Computed values

When L12 Zr₃Al (structure optimized with r2SCAN) is calculated with LAK, the ballistic conductance per area (across the (001) plane) is 0.523 ×10¹⁵ S/m², the ballistic conductance per area (across the (110) plane) is 0.521 ×10¹⁵ S/m² and the ballistic conductance per area (across the (111) plane) is 0.505 ×10¹⁵ S/m².
When the gas-phase dissociation Ir(hfac)(C2H4)⁻ → Ir(C2H4) + hfac⁻ (hfac: hexafluoroacetylacetonato) is calculated with ωB97M-V//ωB97X-D3(BJ) (remark: not checked against measurements), the dissociation energy at 0 K is 1.84 eV.
When cleavage of iodine from surface-bound SiIN(CH₃)₂, with SiN(CH₃)₂ and I both staying adsorbed, on tetragonal WSi₂(112) terminated by silicon is calculated with RPBE//rev-vdW-DF2 (remark: not checked against measurements), the reaction energy (each species adsorbed separately) is -0.28 eV.
We ran LAK with a full core hole on r²SCAN geometries on an O atom (neighbours Ga at 1.85 Å (which has 4 O), Zn at 2.03 Å (4 O), In at 2.13 Å (5 O); 3.26 Å from the defect) at an O vacancy (charge +2; the missing O was bonded to 3 In; nearest metals In at 2.3 Å, In at 2.5 Å, In at 3.0 Å, In at 3.2 Å and In at 3.3 Å) in amorphous indium gallium zinc oxide with an atomic ratio of In:Ga:Zn = 5:1:6 (remark: such values missed their lab check; a learned potential made the glass; includes a lasting rearrangement of the glass) and found that its shift of the onset of the O K-edge absorption (relative to the same atom without the defect) is -0.59 eV and its shift of the centroid of the O K-edge absorption (relative to the same atom without the defect) is 0.19 eV.
We ran rev-vdW-DF2 on r²SCAN+rVV10 geometries on one CO2 molecule in amorphous phase of Si₄O₅N₂ (guest in the most stable position of one cell, its centre 2.72 Å from the nearest atom of the empty glass, nearest guest–host pair C–O at 2.74 Å) (remark: not checked against measurements; a learned potential made the glass; for the intact gas, which may also react with the glass) and found that its solution energy (from the free gas, negative if bound) is -0.41 eV.
When the gas-phase dissociative electron attachment e⁻ + SeMe(NHMe) → SeMe⁻ + NHMe is calculated with CCSD(T)//ωB97X-D3(BJ) (remark: not checked against measurements), the thermochemical threshold energy at 0 K is 0.52 eV.
We ran LAK on r²SCAN geometries on an O atom (bonded to 1 In and 3 Zn; 2.89 Å from the defect) at interstitial H (charge -1; as H on metal; nearest metals Zn at 1.6 Å, Zn at 1.9 Å, Zn at 2.6 Å, Ga at 2.8 Å and Zn at 3.2 Å) in amorphous indium gallium zinc oxide with an atomic ratio of In:Ga:Zn = 1:1:2 (remark: such values missed their lab check; a learned potential made the glass; usually not the lowest form at this charge; the sign means little, as η is near 1) and found that its quadrupole coupling C_Q of ¹⁷O is 2.62 MHz.
We ran r²SCAN ΔSCF on r²SCAN+rVV10 geometries on an As atom (bonded to 3 H, and to Rh of the surface) of intact adsorbed AsH3 on bare Rh(111) (coverage 1.01 per nm²) (remark: its lab check passed, but had no case like this; its calibration, in a metal, may not carry over; at best metastable, as a reacted form is lower) and found that its core-level As 3d5/2 binding energy (from the Fermi level, calibrated to one measured line) is 42.52 eV.
When the protonolysis reaction TiF₄ + (CH₃)₃CNH₂ → Ti((CH₃)₃CNH)F₃ + HF in the gas phase is calculated with ωB97M-V//ωB97X-D3(BJ), the Eckart tunneling factor at the highest transition state (100 °C) is 1, the Eckart tunneling factor at the highest transition state (200 °C) is 1, the Eckart tunneling factor at the highest transition state (300 °C) is 1 and the Eckart tunneling factor at the highest transition state (400 °C) is 1.
We ran transition-state theory on optB88-vdW//r²SCAN+rVV10 on the reaction HfCpCl3 → Hf(C5H5)Cl2* + Cl* (HfCpCl3 = trichloro(cyclopentadienyl)hafnium) at a full inhibitor layer of aniline (bound by aniline → C6H6N* + ½ H2; 1.9 per nm²) on Ru(0001) (clean surface) (at a gas pressure of 10 Pa, in a 1.57 nm² simulation cell) (remark: not checked against measurements; an unconfirmed saddle; the inhibitors move aside, over an unknown barrier; with estimated vibrations) and found that its log10 of the rate constant of the reaction from the adsorbed state in s⁻¹ (250 °C) is -0.5.
When an O atom (bonded to 4 In; 3.89 Å from the defect) at interstitial H (charge -1; as H on metal; nearest metals Ga at 1.6 Å, In at 1.8 Å, Ga at 3.3 Å, In at 3.3 Å and In at 3.5 Å) in amorphous ternary oxide containing indium and gallium in a mole ratio of 1 to 1 is calculated with HSE06 on r²SCAN geometries (remark: such values missed their lab check; a learned potential made the glass; usually not the lowest form at this charge; includes a lasting rearrangement of the glass), the quadrupole coupling C_Q of ¹⁷O is -3.03 MHz.
When the gas-phase dissociation MoO2Me⁻ → Mo(O)Me + O⁻ is calculated with ωB97M-V//ωB97X-D3(BJ) (remark: not checked against measurements; a ground state's spin is unsure), the dissociation energy at 0 K is 6.88 eV.
When a vacuum-separated ZrO₂ (201) slab containing 3 cation planes and constructed from the antipolar orthorhombic structure (space group Pbca) (Miller indices referred to a 10.1 × 5.3 × 5.1 Å cell, clean surface) is calculated with r²SCAN on r²SCAN+rVV10 geometries (remark: not checked against measurements; the film left that phase as it relaxed, and what it became depends on the search), the excess energy per surface area (mean of both faces, relative to the crystal) is 1.383 J/m², the energy relative to the bulk monoclinic (P21/c) phase is 1123.6 meV per cation and the magnitude of the difference between its faces' vacuum levels is 0.00 eV.
When a surface F atom (bonded to Hf of the adsorbate; accepting an H bond from N; 0.6 Å above the adsorbate-free surface's top heavy atom) beside reacted Hf(OMe)4 (turned into C4H12FHfO4 (with F from the slab, on Si)) on β-Si3N4(0001) with 6.0 F and 6.0 NH per nm² (θ = 0.67 nm⁻²) is calculated with r²SCAN ΔSCF on r²SCAN+rVV10 geometries (remark: its lab check passed, but had no case like this; other products may be lower), the core-level F 1s binding energy (from the vacuum level of the adsorbate-free surface, calibrated to one measured line) is 689.35 eV.
When an O atom (of a hydroxyl; neighbours Zn at 1.91 Å (which has 4 O), Ga at 2.13 Å (5 O), In at 2.31 Å (6 O); H at 0.979 Å; 0.98 Å from the defect) at interstitial H (charge +1; as a hydroxyl; nearest metals Zn at 2.2 Å, In at 2.5 Å, In at 2.6 Å, Ga at 2.6 Å and In at 2.7 Å) in InGaZnO₄ (amorphous) (broadening of 1 eV, energy axis shifted so the ZnO peak matches experiment) is calculated with r²SCAN with a full core hole (remark: not checked against measurements; a learned potential made the glass), the peak cross-section of the O K-edge absorption (the only peak) is 1.59 Mb.
We ran ωB97X-D3(BJ) on gaseous thiophene and found that its C-H bond length is 1.082 Å, its shortest C-C bond length is 1.362 Å, its longest C-C bond length is 1.426 Å and its C-S bond length is 1.709 Å.